Calculated properties

Within DFT (PBEsol), the Al2Ba3Ge2(100) surface [Immm] (4.3 Å film) is found to have a surface energy of 0.71 J/m².